{"compound": "orthorhombic hafnium oxide", "space_group": "Pca2_1", "system": "substitutional Y impurity at the Hf site next to a substitutional Y impurity at the Hf site, global-minimum configuration found for each charge state", "method": "DD-r2SCAN", "remark": "not checked against measurements", "minimum principal component of the elastic dipole tensor for q = 0 (positive = expansive) [eV]": 19.5, "middle principal value of the elastic dipole tensor P_ij at q = 0 (positive = expands the crystal) [eV]": 29.2, "highest principal component of the elastic dipole tensor, P_max (charge state 0, positive for expansion of the host) [eV]": 32.3}